Computed values

| compound | symmetry | theory | result |
|---|---|---|---|
| CdPbP2 | I-42d | PBEsol+D3 | ΔH_f 0.1 eV atom⁻¹ |
| CoLaBaO4 | No. 107 | r2SCAN meta-GGA | lowest Γ-point phonon frequency excluding acoustic modes (imaginary reported as negative) 96.83 cm^-1 |